First-principles data

compound	symmetry	theory	mean In–neighbor distance (5 nearest neighbors) [Å]
AlInGa₂O₄F₄	Amm2	PBEsol	2.051
TlInF2	Imma	r²SCAN+rVV10	2.541
La2Ag4ZnIn3	Amm2	PBEsol	2.724